First-principles data

klockmannite CuSe, DFT-r2SCAN optimised crystal structure
functional: LAK + Boltzmann transport with a constant mean free path
remark: the same calculation in r2SCAN missed its lab check; so anisotropic that a polycrystal's value can lie far from the mean
apparent carrier density from the size of the mean Hall coefficient at 295 K: 1.09 ×10²² cm⁻³
Hall mobility at 295 K per nm of mean free path: 2.34 cm²/(V s)

pseudomorphic Al on Pd(100), 2 monolayers
functional: r2SCAN+rVV10
remark: the slab's magnetism may be an artefact
work function: 4.66 eV
shortest distance from the first layer to substrate Pd: 2.55 Å
Bader charge per atom of the first layer: 1.25 e
magnitude of the top layer's Hirshfeld spin moment per atom: 0.00 μB

the gas-phase reaction Co(MeCp)(C2H4)2 → Co(C2H4)2 + MeCp
functional: PBE0-D3(BJ)
remark: not checked against measurements
bond dissociation enthalpy at 298 K: 258.2 kJ/mol
reaction entropy at 298 K and 1 bar: 223 J/(mol K)

gaseous GeCl3(OAc)⁺, doublet, cation of: (acetato)trichlorogermane
functional: ωB97X-D3(BJ)
Hirshfeld charge on the Ge atom: 0.54 e
least positive Hirshfeld charge on one Cl atom: 0.01 e
most positive Hirshfeld charge on one Cl atom: 0.06 e
Hirshfeld charge on the acetato ligand: 0.39 e
Hirshfeld spin population on the Ge atom: 0.01
lowest Hirshfeld spin population on one Cl atom: 0.00

Cu (space group Fm-3m, No. 225), H–vacancy complex, H coordinated by 5 Cu
functional: r2SCAN+rVV10 on rescaled r2SCAN geometries
binding energy of interstitial H to the vacancy (positive if they attract, without zero-point energy): 0.30 eV
binding energy of interstitial H to the vacancy (positive if they attract, with zero-point energy from r2SCAN): 0.30 eV

bare (0001) face of beta-Si3N4, surface N atom (bonded to 2 Si, and to S of the adsorbate; 0.2 Å below the adsorbate-free surface's top heavy atom) beside reacted EtSH (split into C2H5S (on N and Si) and H (on Si)), adsorbed at a surface density of 0.67 × 10¹⁴ per cm²
functional: r2SCAN on r2SCAN+rVV10 geometries
remark: the surface is metastable, as it has a lower form; other products may be lower
Bader charge of N (ground state): -1.89 e
Bader charge of N (with the core hole, counting its charge): -1.52 e

aqueous cleavage of the Si-O bond of Si(OH)2(O⁻)-OSiH3 (a cluster model of SiO2 in an alkali) by OH⁻, 3 extra explicit H2O, [etchant] = 1 M, associative pathway
functional: ωB97M-V/C-PCM//B3LYP-D4
remark: this method missed its lab check; the change with temperature is unreliable; continuum solvation is poor at so high a charge
log10 of the Eyring rate per bond in s⁻¹ (80 °C, 1 mol/L of etchant): 3.8

3C-SiC, Ta_{C} center, charge state +1, off-center Ta, free-carrier scattering neglected, defect concentration 1×10²⁰ cm⁻³
functional: r2SCAN + T-matrix and Boltzmann transport
remark: this method missed its lab check on dopants that give free carriers; the defect's scattering is probably a little low; may not be converged in the phonon mesh
lattice thermal conductivity at 200 K: 157 W/(m K)
lattice thermal conductivity at 400 K: 112 W/(m K)
lattice thermal conductivity at 600 K: 88.6 W/(m K)

hydroxylated In2O3 (bixbyite) (111), 3.4 bridging OH/nm^2, reaction O-InMe2* + H2O → O-InMe(OH)* + CH4 (co-reactant's ligand exchange; following O-H* + InMe3 → O-InMe2* + CH4; the grafted In is bonded to one O and one OH of the surface), in-plane supercell area 1.78 nm²
functional: transition-state theory on HSE06-D3(BJ)//r2SCAN+rVV10
remark: r2SCAN+rVV10 missed its lab check on barriers; a higher saddle may lie on the way; the barrier may be largely the molecule's release from another site
log10 of the rate of crossing the barrier in s⁻¹ (from the gas at 1 Torr, per free site, 200 °C): -3.2
log10 of the rate of crossing the barrier in s⁻¹ (from the gas at 1 Torr, per free site, 300 °C): -2.2
log10 of the rate of crossing the barrier in s⁻¹ (from the gas at 1 Torr, per free site, 400 °C): -1.5
log10 of the rate constant of crossing the barrier in s⁻¹ (from the adsorbed state, 100 °C): -6.8
log10 of the rate constant of crossing the barrier in s⁻¹ (from the adsorbed state, 200 °C): -2.5
log10 of the rate constant of crossing the barrier in s⁻¹ (from the adsorbed state, 300 °C): 0.3

polar Pca2₁ phase of Hf0.5Zr0.5O2 with 6.25 cat.% Sr and compensating vacancies on 3.12% of O sites, unstressed, one Hf15Zr15Sr2O62 SQS, +P to −P along the lowest unconstrained path located, 32 f.u. switched
functional: HSE06 on r2SCAN+rVV10 geometries
calculated band gap (at the transition state): 5.37 eV

c-CeO2(111) (fluorite, Fm-3m, free-standing slab, 5 cation layers), double-sided H2O adsorption, 7 per side per 51 Å² cell
functional: r2SCAN+rVV10
remark: not checked against measurements
effective coordination number in cation layer 1 (counted from the surface, mean of both faces): 7.3
effective coordination number in cation layer 2 (counted from the surface, mean of both faces): 8.0
effective coordination number in cation layer 3 (counted from the surface, mean of both faces): 8.0

bare Ru(0001), C atom (in C2H6N; bonded to 3 H and N; one of 4 alike) of the adsorbed product of the step Ti(NMe2)3* → Ti(NMe2)2* + NMe2* (earlier: Ti(NMe2)4 dissociates at its bond to NMe2), coverage 0.99 per nm²
functional: r2SCAN ΔSCF on r2SCAN+rVV10 geometries
remark: its lab check passed, but had no case like this; the product may have lower forms
core-level C 1s binding energy (from the Fermi level, calibrated to one measured line): 285.37 eV

amorphous InGaZnO_x (In/Ga/Zn molar ratio 3/1/2), Zn atom (neighbours O at 1.92, 1.97, 2.00 and 2.05 Å; H at 1.73 Å; nearest metal In at 2.93 Å; 1.73 Å from the defect) at interstitial H (charge 0; as H on metal; nearest metals Zn at 1.7 Å, In at 1.9 Å, In at 2.8 Å, Zn at 2.9 Å and Zn at 3.0 Å)
functional: HSE06 on r2SCAN geometries
remark: a learned potential made the glass; the structure isn't a minimum in HSE06; this form is never the stable one in HSE06
net s spin on the atom (in its PAW sphere): -0.016 electrons
net p spin on the atom (in its PAW sphere): -0.011 electrons
net d spin on the atom (in its PAW sphere): 0.083 electrons

gaseous IrCp(CO)(N2)
functional: ωB97M-V//PBE0-D3(BJ)
ground-state spin multiplicity: 1

monoclinic ZrO2, space group P21/c, doped with magnesium (3.12% of cation sites) and containing 1.56% compensating oxygen vacancies, epitaxially strained to the (111) plane of the polar phase at +2% biaxial strain, in its own lowest-energy orientation, single Zr31MgO63 SQS
functional: r2SCAN+rVV10
remark: not checked against measurements
energy relative to the polar Pca21 film: -9.2 meV per formula unit

surface reaction CH3N(CH3)CH2CN(CH2)CH3_ads → CH3N(CH3)CH2CN(CH)CH3_ads + H_ads on CoAl(110), Al/Co termination
functional: optB88-vdW//rev-vdW-DF2
remark: not checked against measurements
reaction energy (each species adsorbed separately): -0.41 eV

amorphous InGaZnO_x (In/Ga/Zn molar ratio 3/2/1), O atom (bonded to 2 In, 1 Ga and 1 Zn; 3.84 Å from the defect) at interstitial H (charge -1; as a hydroxyl; nearest metals Ga at 2.4 Å, Zn at 2.6 Å, In at 2.7 Å, Ga at 2.8 Å and In at 2.9 Å)
functional: HSE06 on r2SCAN geometries
remark: such values missed their lab check; a learned potential made the glass; it may ionize in a larger cell; metals trap two of the electrons, and in HSE06 such forms are almost never as stable as charge +1
quadrupole coupling C_Q of ¹⁷O: -1.68 MHz

reaction of HF with Si(OH)3(SnH3) in water to give SiF(OH)3 and SnH4, in pure water, 1 M undissociated molecules, continuum solvation only
functional: DLPNO-CCSD(T)/CBS//B3LYP-D4 plus ωB97M-V/SMD solvation
remark: checked against only a few measurements; the continuum hydrates HF too weakly
Gibbs energy of reaction at 25 °C: -139.6 kJ/mol

anion-substituted rock-salt Al0.67Sc0.33N with O on 6.25% of the anion sublattice and compensating vacancies on 2.08% of the cation sublattice, unstressed, disorder represented by a single Al31Sc16N45O3 quasirandom cell
functional: r2SCAN+rVV10
remark: not checked against measurements
lattice constant a: 4.211 Å

amorphous InGaZnO4 (cooled at 3 K/ps), Ga atom (bonded to 4 O; to 5 O without the defect; 2.53 Å from the defect) at an O vacancy (charge +2; the missing O was bonded to 1 In, 2 Ga and 1 Zn; nearest metals In at 2.2 Å, Zn at 2.4 Å, Ga at 2.5 Å, Ga at 2.8 Å and In at 3.1 Å)
functional: LAK on r2SCAN geometries
remark: such values missed their lab check; a learned potential made the glass
quadrupole coupling C_Q of ⁷¹Ga: 17.8 MHz

first transition state in the aqueous cleavage of the Si-H bond of SiH(SiH3)2-H (a cluster model of silicon) by HF2⁻, no further explicit waters, etchant at 1 mol/L, associative path; at this point: Si-F forms
functional: ωB97M-V/SMD//B3LYP-D4
Si-H Wiberg bond order (bond to the leaving group): 0.90
intrinsic atomic orbital charge on the central Si: 0.48 e
intrinsic atomic orbital charge on the leaving H: -0.17 e
Si-F Wiberg bond order (forming bond): 0.31

Hf0.75Zr0.25O2 in the antipolar orthorhombic Pbca structure with a non-compensated O vacancy content of 1.56% (per O site), unstressed, disorder represented by a single Hf24Zr8O63 quasirandom cell
functional: r2SCAN
remark: not checked against measurements
shortest edge of the pseudocubic cell: 5.016 Å
middle edge of the pseudocubic cell: 5.063 Å
longest edge of the pseudocubic cell: 5.239 Å

monoclinic HfO2, nearest-neighbor H_{i}–V_{O} pair, charge +1, at a 3-fold site of O, C1 symmetry, local vibrational mode: the 2nd highest of 2
functional: r2SCAN
remark: the H fills the vacancy
share of the mode's kinetic energy (on the defect's H): 0.96

otherwise adsorbate-free AlN(11-20) surface, reaction NH3(g) + H* → NH2* + H2(g) (exchange with a surface group; the molecule's H atom bonds to the surface group's H atom, and the rest of the molecule stays on the surface) at a surface Al atom, in-plane supercell area 1.07 nm²
functional: rev-vdW-DF2//r2SCAN+rVV10
remark: not checked against measurements; a higher saddle may lie on the way; the barrier may be largely the molecule's release from another site
activation barrier (from the adsorbed state): 1.63 eV
transition-state energy (relative to the separated reactants): -0.38 eV
reverse barrier (from the adsorbed products): 0.59 eV

β-Ga2O3, As_{O} center, O site in a shell of 3 Ga, mean radius 1.87 Å, charge states +2 and +1 with net moments of 1 μB and 0 μB respectively, the +2 state being metastable
functional: r2SCAN
remark: one charge is never the lowest (negative U); the carrier changes its orbital on the way; the host also self-traps holes; from an extrapolated curve; such barriers missed their lab check, and real ones can be far lower
classical capture barrier from the configuration-coordinate curves (hole capture at charge +1): 0.04 eV

gas-phase dissociative ionization e⁻ + SiCpMe2 → SiCpMe⁺ + CH3 + 2 e⁻
functional: ωB97M-V//ωB97X-D3(BJ)
remark: not checked against measurements
thermochemical threshold energy at 0 K: 9.14 eV

reaction Ti(CH3)Cl3(g) + 5/2 [AlCl3]2(g) + 15/2 H2(g) → Al3Ti(s) + Al(CH3)Cl2(g) + AlCl(g) + 15 HCl(g)
functional: rev-vdW-DF2
remark: this method missed its lab check, putting depositions too far uphill
electronic reaction energy: 18.34 eV
reaction free energy with each gas at 1 bar (200 °C): 13.95 eV
reaction free energy with each gas at 1 bar (300 °C): 13.05 eV
reaction free energy with each gas at 1 bar (400 °C): 12.17 eV

gaseous Si(vinyl)Cl3, name: trichloro(vinyl)silane
functional: binary-encounter-Bethe (BEB) theory on Hartree-Fock orbitals with an ωB97M-V threshold
remark: not checked against measurements
total electron-impact ionization cross section at 100 eV: 15.3 Å²
total electron-impact ionization cross section at 200 eV: 11.9 Å²
total electron-impact ionization cross section at 500 eV: 6.87 Å²
total electron-impact ionization cross section at 1000 eV: 4.13 Å²

diamond cubic Si, nearest-neighbor As_{Si}–As_{Si} pair, charge 0, atom: As with 3 Si at 2.35 Å, part of the defect
functional: r2SCAN ΔSCF
remark: such values missed their lab check; one k-point can split like atoms by about 0.3 eV
core-level As 3d binding-energy shift (relative to As on Si's site at charge +1): -1.45 eV
initial-state part of the As 3d shift (relative to As on Si's site at charge +1): -1.25 eV
final-state (screening) part of the As 3d shift (relative to As on Si's site at charge +1): -0.20 eV

hydroxylated monoclinic ZrO2 (-111) surface with a bridging OH density of 4.5 nm⁻², reaction O-[C3H9Si]* + Ru(EtCp)2 → O-Ru(EtCp)* + [C3H9Si]EtCp (Ru(EtCp)2 = bis(ethylcyclopentadienyl)ruthenium) at a full inhibitor layer of (dimethylamino)trimethylsilane (bound by SiMe3(NMe2) + H* → SiC3H9* + C2H7N; 3.0 per nm²), less one molecule per cell,, 1.33 nm² supercell, gas pressure 10 Pa
functional: transition-state theory on optB88-vdW//r2SCAN+rVV10
remark: not checked against measurements; from a constrained structure, not a true saddle; with estimated vibrations
log10 of the rate constant of the reaction from the adsorbed state in s⁻¹ (250 °C): -34.9

CH3N(CH2)CH2CH2N(CH3)CH3/CoSi(100) with mixed Co/Si termination
functional: RPBE//rev-vdW-DF2
remark: the same calculation in rev-vdW-DF2 missed its lab check
formation energy (against CH4(g), NH3(g) and H2(g)): 7.43 eV

gaseous Ta(SiH3)F4, name: tetrafluoro(silyl)tantalum
functional: ωB97X-D3(BJ)
Hirshfeld charge on the Ta atom: 0.83 e
Hirshfeld charge on the silyl ligand: 0.00 e
least positive Hirshfeld charge on one F atom: -0.22 e
most positive Hirshfeld charge on one F atom: -0.20 e